DFT results

RPBE//rev-vdW-DF2 gives the NH₃ adsorbate on Ru(0001) precovered with ethylcyclopentadienyl at an areal density of 1.3 nm⁻² (A = 1.59 nm²) (remark: the same calculation in rev-vdW-DF2 missed its lab check on clean surfaces; the clean surface's cell may differ in width) a change in adsorption energy from the clean surface (positive if weaker) of 0.19 eV.